DFT results

* ZrTiTe4 (P2/m), Li substituting for Ti, 1 in 4: r2SCAN meta-GGA (remark: doubtful: it includes the strain energy of another functional's geometry) substitutional energy 1.84 eV
* β1-Cu3Al, Pd_Al center, on 1 of 8 sublattice sites: DFT (PBEsol) (remark: doubtful) substitutional energy 0.51 eV